Calculated properties

At the HISS level, Li on Zn's site next to N on O's site in InGaZnO4 [P2/m] (with its cations ordered, on the O site with 2 Ga + 2 Zn neighbours at a mean 2.03 Å, net spin 2 μB at charge +2 and 1 μB at charge +1, in a metastable form at charge +1) (remark: one charge is never the lowest (negative U); this method missed its lab check) shows a transition level above valence band (+2/+1) of 1.81 eV and a transition level below conduction band (+2/+1) of 2.24 eV.
At the GGA-PBEsol level, a P adatom on W(110) (remark: the same calculation in r2SCAN+rVV10 missed its lab check on barriers) shows a hopping diffusion barrier in the easiest direction of 0.890 eV.
According to HSE06 ΔSCF on r²SCAN+rVV10 geometries, a surface F atom (bonded to Si of the adsorbate; 0.1 Å below the adsorbate-free surface's top heavy atom) beside reacted trisilylamine (split into FH8NSi3 (with F from the slab, with no bond to the surface) and H (on Si)) on dimerized Si(100) (2×1) with a monolayer of F, one on each dimer atom (0.85 nm⁻² coverage) (remark: its lab check passed, but had no case like this; other products may be lower) has a core-level F 1s binding energy (from the vacuum level of the adsorbate-free surface, calibrated to one measured line) of 691.84 eV.
At the r²SCAN ΔSCF level, a Ti atom (bonded to 5 N at 2.02 to 2.17 Å and 1 O at 2.15 Å; bonded to the added O; 4.4 Å into the electrode from the electrode's other outer plane) at O on N's site (4.4 Å into the electrode from the electrode's outer plane) in a stack of metal-insulator-metal stack of monoclinic (010) HfO2 with (001) TiN electrodes and an additional oxygen dose of 7.5 × 10¹⁴ atoms/cm² (remark: atoms' shifts narrowly missed their lab check; one small model of the interface) shows a core-level Ti 2p binding-energy shift (relative to the same atom without the defect) of 0.06 eV.
At the r²SCAN on r²SCAN+rVV10 geometries level, one H2 molecule in silicon-rich a-SiN:H ([H] = 13 at.%, cell composition Si52N56H16) (at one cell's bottleneck, in a ring of 7 Si and 6 N atoms, centred 1.87 Å from the nearest atom of the undisturbed glass, closest contact H to Si 1.97 Å) (remark: not checked against measurements; the glass is a bond-switching model) shows a barrier to permeation (highest point of the easiest path through the glass, relative to the free gas) of 1.69 eV and a barrier to diffusion (highest point of the easiest path through the glass, relative to the lowest site) of 1.56 eV.
According to r2SCAN meta-GGA, an In atom (bonded to 4 O and 1 H; to 5 O without the defect; 2.03 Å from the defect) at an O vacancy with one H 2.3 Å away (charge -1; as H on metal; the missing O was bonded to 4 In; the metals nearest to the vacant site are Ga at 1.6 Å, In at 2.2 Å, In at 2.3 Å, In at 2.6 Å and In at 3.7 Å) in a-InGaO (In:Ga = 3:1) (remark: such values missed their lab check, which had only other elements; a learned potential made the glass; it may ionize in a larger cell; metals trap two of the electrons, and in HSE06 such forms are almost never as stable as charge +1) has a quadrupole coupling C_Q of ¹¹⁵In of 287 MHz and a field-gradient asymmetry η of 0.32.
According to transition-state theory on HSE06//r²SCAN+rVV10 with r²SCAN+rVV10's prefactor, a single F adatom on bare rutile TiO2(110) (remark: the same calculation in r2SCAN+rVV10 missed its lab check on barriers; it may desorb before it hops; the program warned about an electronic state; may depend on the cell and k-mesh; depends on the slab's thickness) has a rate per path of hopping in the easiest direction (25 °C) of 5.2e-13 s⁻¹, a rate per path of hopping in the easiest direction (100 °C) of 5.3e-08 s⁻¹, a rate per path of hopping in the easiest direction (250 °C) of 0.028 s⁻¹ and a rate per path of hopping in the easiest direction (400 °C) of 41 s⁻¹.
At the r²SCAN on r²SCAN+rVV10 geometries level, a surface Hf atom (bonded to 4 O and 2 H; 0.8 Å below the adsorbate-free surface's top heavy atom) beside reacted SiHMe3 (split into C3H9Si (on Hf and O) and H (on Hf)) on pristine monoclinic HfO2(001) (0.95 nm⁻² coverage) (remark: the surface is metastable, as it has a lower form; other products may be lower) shows a Bader charge of Hf (ground state) of 2.48 e and a Bader charge of Hf (with the core hole, counting its charge) of 2.56 e.
According to PBEsol ΔSCF on r²SCAN+rVV10 geometries, a Cl atom (bonded to W) of intact adsorbed WCl5 on Mo(110) (clean surface) (0.89 nm⁻² coverage) (remark: its lab check passed, but had no case like this; at best metastable, as a reacted form is lower; a charge-transfer final state, so the main line may lie higher) has a core-level Cl 2p3/2 binding energy (from the Fermi level, calibrated to one measured line) of 197.41 eV.
According to r²SCAN on HSE06 geometries, a nearest-neighbor Zn_Ga–Zn_Ga pair in beta-Ga2O3 (charge -1, spin 1/2, on the Ga site with 4 O at a mean 1.84 Å and the Ga site with 4 O at a mean 1.84 Å, about Cs symmetry, nucleus: Ga with 4 O at 1.83 to 1.87 Å, 3.55 Å from the atom with the most spin, mean of 2 alike) has a quadrupole coupling eQVzz/h of ⁶⁹Ga of 14.4 MHz and a net spin on the atom (in its Voronoi cell) of -0.001 electrons.
At the r²SCAN on HSE06 geometries level, a nearest-neighbor Fe_Ga–Sc_Ga pair in wurtzite GaN [P63mc] (charge 0, spin 5/2, about C1 symmetry, nucleus: Ga with 4 N at 1.94 to 1.95 Å, 3.21 Å from the atom with the most spin) (remark: the sign means little, as η is near 1) shows a quadrupole coupling eQVzz/h of ⁶⁹Ga of -1.86 MHz.
According to r2SCAN meta-GGA, a Ga atom (bonded to 5 O; 3.70 Å from the defect) at interstitial H (charge -1; as a hydroxyl; nearest metals In at 2.1 Å, In at 2.4 Å, In at 2.4 Å, In at 2.7 Å and In at 2.8 Å) in a-InGaO (In:Ga = 2:1) (remark: such values missed their lab check; a learned potential made the glass; the structure isn't a minimum in HSE06; it may ionize in a larger cell; metals trap two of the electrons, and in HSE06 such forms are almost never as stable as charge +1) has a quadrupole coupling C_Q of ⁷¹Ga of -26.7 MHz and a field-gradient asymmetry η of 0.47.
At the binary-encounter-Bethe (BEB) theory on G0W0 levels//ωB97X-D3(BJ) level, gaseous Ti(OH)4 (name: tetrahydroxotitanium) (remark: not checked against measurements) shows a total electron-impact ionization cross section at 100 eV of 11.9 Å², a total electron-impact ionization cross section at 200 eV of 10.2 Å², a total electron-impact ionization cross section at 500 eV of 6.40 Å² and a total electron-impact ionization cross section at 1000 eV of 3.98 Å².
At the LAK on r²SCAN geometries level, an O atom (bonded to 3 In; 3.87 Å from the defect) at an O vacancy (charge +2; the missing O was bonded to 3 In; nearest metals In at 2.1 Å, In at 2.1 Å, In at 2.7 Å, Zn at 3.0 Å and In at 3.8 Å) in a-InZnO (In:Zn = 5:1) (remark: such values missed their lab check; a learned potential made the glass) shows a quadrupole coupling C_Q of ¹⁷O of 3.03 MHz.
According to RPBE//rev-vdW-DF2, the reaction 2 Ni(PF3)4(g) + 27 [Al(CH3)2Cl]2(g) + 57/2 H2(g) → Ni2Al3(s) + 24 Al(CH3)2F(g) + 27 Al(CH3)Cl2(g) + 33 CH4(g) + 8 PH3(g) (remark: this method missed its lab check, putting depositions too far uphill) has an electronic reaction energy of -17.70 eV, a reaction free energy with each gas at 1 bar (200 °C) of -45.49 eV, a reaction free energy with each gas at 1 bar (300 °C) of -51.39 eV and a reaction free energy with each gas at 1 bar (400 °C) of -57.10 eV.
According to PBEsol on r²SCAN+rVV10 geometries, a ferroelectric Pca2_1 ZrO2(001) film sandwiched between W(110) electrodes under short-circuit conditions (8 cation planes thick, bcc W strained to fit the film, abrupt single-domain model, polarization counted from cubic fluorite, with 1/2 O added and 1/2 H added for each outermost cation at its top interface, polarized away from the top interface) (remark: not checked against measurements) has a shift of the top interface's electron barrier from the stoichiometric interface's of -0.15 eV.
At the GGA-PBEsol level, randomly placed Mg atoms on Al sites in Al [Fm-3m] (5.8 per 100 lattice sites) shows a root-mean-square displacement of the atoms from their lattice sites of 0.03 Å and a largest principal strain against the perfect crystal at equal volume (in any cell, uncertain by up to 2 points) of 0.1 %.
According to optB88-vdW//rev-vdW-DF2, the reaction Ni(EtCp)2* + H* → Ni(EtCp)* + EtCpH* on Ni(111) (EtCpH: 1-ethylcyclopentadiene) (remark: this method puts whole depositions too far uphill) has a reaction energy (each species adsorbed separately) of -1.18 eV.
According to r²SCAN ΔSCF on r²SCAN+rVV10 geometries, a C atom (bonded to H, 2 C and Co; one of 5 alike) of intact adsorbed CoCp(CO)2 on bare Rh(111) (coverage 1.01 per nm²) (remark: not checked against measurements; at best metastable, as a reacted form is lower) has an initial-state part of the C 1s shift (relative to C bonded to H, 2 C and Co in gaseous CoCp(CO)2, after adding the adsorbate-free surface's work function) of 0.93 eV.
At the r2SCAN meta-GGA level, Sb at the coincidence interface of Cu(111) with Ru(0001) (one solute atom per 0.72 nm², matched at 13:12 surface cells, rotated by 16.1°, Ru strained by -2.7% and -2.7%) (remark: not checked against measurements; an idealized interface, with no sites tried inside the Ru; the conductor would break within itself first) shows a free-surface segregation energy from a substitutional site in bulk Cu (negative if bound) (solute on the Cu fracture surface) of -1.94 eV.
According to LC-ωPBE-D3(BJ)/SMD//B3LYP-D4, aq. Cl2 oxidation of In(OH)2(H2O)-PH2 (In-P bond, InP cluster model) (3 extra explicit H2O, [etchant] = 1 M, multistep oxidation pathway) (remark: this method missed its lab check; the change with temperature is unreliable; a lower path may exist; the metal has fewer neighbors than in many solids, so may react far more easily than its film; the metal may hold too few waters; ωB97M-V's barriers on metals are below measured ones) has a log10 of the Eyring rate per bond in s⁻¹ (80 °C, 1 mol/L of etchant) of 11.6.
According to RPBE//r²SCAN+rVV10, the removal of one surface atom as GeCl(g) on Ge(100)-(2×1), with one H on each dimer atom, after replacing 1.6 H per nm² by Cl (1.28 nm² cell) (remark: not checked against measurements; an upper bound) has a removal energy (at the easiest site found, with any ligands taken from the surface) of 3.80 eV.
According to HSE06 hybrid DFT, near-interfacial O_i defect in an a-Al2O3/a-SiO2 stack (0.3 Å into the amorphous SiO2 from interface 2, bonded to 1 Al + 1 O + 1 Si at charge 0, bonded to 3 Al at charge -2) (remark: one site in one model; its depth differs with its charge) has a net spin moment (charge state -1) of 1 μB, a length of the O atom's shortest bond, to Al (charge state -1) of 1.831 Å, an intrinsic atomic orbital (IAO) charge of the O atom (charge state -1) of -0.67 e and a largest Hirshfeld spin of one atom, on O (charge state -1) of 0.47 μB.
At the r²SCAN+rVV10 level, a C atom (bonded to 3 H and C) of intact adsorbed (1,3-cyclohexadiene)(methylcyclopentadienyl)iridium on O-covered Ir(111) (0.25 ML, fcc sites, 2×2) (0.98 nm⁻² coverage) (remark: partly dissociated, with a bond stretched by over 18%; a bond of the surface opens) shows a height above the adsorbate-free surface's top heavy atom of 2.5 Å.